TiGeO4 (I-4m2) | r²SCAN | magnetic moment per atom 0.00 μB per atom
AuCaAs (F-43m) | r²SCAN+rVV10 | magnetic moment per atom 0.00 μB per atom
HgLaI5 (Cm) | HSE06+D3 | magnetic moment per atom 0.00 μB per atom
NaNb4O6 (P4/mmm) | r²SCAN | magnetic moment per atom 0.00 μB per atom
In2PdTe3 (Immm) | GGA-PBEsol | magnetic moment per atom 0.00 μB per atom
BeNaH3 perovskite | r²SCAN | magnetic moment per atom 0.00 μB per atom
Ga2PdLa (Cmcm) | r²SCAN | magnetic moment per atom 0.00 μB per atom
Au3KRb2Sb2 (R-3m) | r²SCAN+rVV10 | magnetic moment per atom 0.00 μB per atom
SrTiN2 (P4/nmm) | r²SCAN | magnetic moment per atom 0.00 μB per atom
NaLiSO4 (I-4) | r²SCAN | magnetic moment per atom 0.00 μB per atom
CsNaSe (P4/nmm) | r²SCAN+rVV10 | magnetic moment per atom 0.00 μB per atom
Rb2PoBr6 (I4/m) | r²SCAN+rVV10 | magnetic moment per atom 0.00 μB per atom
LiCN (Pnma) | r²SCAN | magnetic moment per atom 0.00 μB per atom
HgCs3AsS (P63mc) | r²SCAN+rVV10 | magnetic moment per atom 0.00 μB per atom
InTa5Zr2 (P4/mmm) | GGA-PBEsol | magnetic moment per atom 0.00 μB per atom
GaPd2Ca (Fm-3m) | r²SCAN | magnetic moment per atom 0.00 μB per atom
CsCl-type BeNi | GGA-PBEsol | magnetic moment per atom 0.00 μB per atom
WSr3O4F4 (I-42m) | r²SCAN | magnetic moment per atom 0.00 μB per atom
CdCN2 (R-3m) | rev-vdW-DF2 | magnetic moment per atom 0.00 μB per atom
BaI2 (P4/nmm) | HSE06 | magnetic moment per atom 0.00 μB per atom
Na3HSe2 (R3c) | r²SCAN | magnetic moment per atom 0.00 μB per atom
TaZrYO6 (Cc) | r²SCAN | magnetic moment per atom 0.00 μB per atom
PtGeTe (P213) | r²SCAN | magnetic moment per atom 0.00 μB per atom
ThNF (R-3m) | HSE06 | magnetic moment per atom 0.00 μB per atom